DFT results

## BaB₂S₆ (Cmce)
GW (G0W0 from r2SCAN) results
computed band gap Eg: 4.3 eV